Calculated properties

AsB5P2Sb2 (space group C2, monoclinic), Bi substitutional on Sb (Bi(Sb)), 1/8 substitution; HSE06 (remark: doubtful: the cell isn't fully relaxed); calculated widest gap near the Fermi level 1.667 eV; calculated gap between filled and empty levels 1.667 eV
Cd3HgS4 (space group Pm, monoclinic); HSE06; calculated widest gap near the Fermi level 1.645 eV; calculated gap between filled and empty levels 1.645 eV
Bi2O4Sr (space group C2/m, monoclinic), Ba substitutional on Sr (Ba(Sr)), 1/4 substitution; HSE06+D3(BJ); calculated widest gap near the Fermi level 3.711 eV; calculated gap between filled and empty levels 3.711 eV
cubic HfO7V2 (space group Pa-3, cubic), Lu substitutional on Hf (Lu(Hf)), 1/4 substitution; HSE06 (remark: doubtful: the run may have ended in a false, metastable or unconverged electronic or spin state); calculated widest gap near the Fermi level 3.918 eV; calculated gap between filled and empty levels 0.000 eV
Al2Ga3InN6 (space group P31m, trigonal), O substitutional on N (O(N)) (next to 1 Al and 3 Ga), 1/18 substitution; HSE06; calculated widest gap near the Fermi level 2.950 eV; calculated gap between filled and empty levels 0.000 eV
ilmenite-type LiNbO3; HSE06; calculated widest gap near the Fermi level 5.622 eV; calculated gap between filled and empty levels 5.622 eV; vs expt.: LiNbO3 (R3c): band gap 4.0 eV (approximate)
AlIn2N4Sc (space group P2/m, monoclinic); HISS; calculated widest gap near the Fermi level 3.133 eV; calculated gap between filled and empty levels 3.133 eV
α-quartz O2Si (space group P3_221, trigonal), Na substitutional on Si (Na(Si)), doped with 11.1% sodium; HSE06 (remark: doubtful: the cells may differ in a second way, such as a distortion that only some of them made, so their differences needn't come from the stated change); calculated widest gap near the Fermi level 2.942 eV; calculated gap between filled and empty levels 2.651 eV; net spin moment of the cell 1 μB; largest spin moment on one atom 0.412 μB; vs expt.: undoped O2Si (quartz, P3121): band gap 9.0 eV (approximate)
Mg2Cd2ZnTe5 (space group Cm); r2SCAN; calculated widest gap near the Fermi level 1.566 eV; calculated gap between filled and empty levels 1.566 eV
Rb2VAs2 (space group Ibam); HISS; calculated widest gap near the Fermi level 1.117 eV; calculated gap between filled and empty levels 1.117 eV; largest spin moment on one atom 1.898 μB
BiCrS3 (space group P-1); r2SCAN; calculated widest gap near the Fermi level 0.707 eV; calculated gap between filled and empty levels 0.707 eV
AsBr2IZn3 (space group Pm, monoclinic), Se substitutional on I (Se(I)), 1/4 substitution; HSE06; calculated widest gap near the Fermi level 1.815 eV; calculated gap between filled and empty levels 0.000 eV
Cr2MnSe4 (space group P-1, triclinic), neutral Se interstitial (Se(i)), supercell of 28 atoms; HSE06; calculated widest gap near the Fermi level 0.505 eV; calculated gap between filled and empty levels 0.505 eV; net spin moment of the cell 0.000 μB; largest spin moment on one atom 4.376 μB
Br2Cl2W (space group Immm, orthorhombic); SCAN+rVV10; calculated widest gap near the Fermi level 1.036 eV; calculated gap between filled and empty levels 0.284 eV
CaF8HfLi2 (space group I-4, tetragonal); MS1; calculated widest gap near the Fermi level 7.473 eV; calculated gap between filled and empty levels 7.473 eV
CaZrTi2O7 (space group C2), N substituting for O (site 3 of 4), 1 in 21; HSEsol (remark: doubtful); calculated widest gap near the Fermi level 2.322 eV